Simulation summary

| Crystal | Space group | Case | Method | net spin magnetic moment per cell [μ_B] | Maximum local spin moment [μ_B] |
|---|---|---|---|---|---|
| tetragonal barium peroxide | I4/mmm | K(Ba) defect, substituted fraction x = 1/8 | r²SCAN | 1 | 0.076 |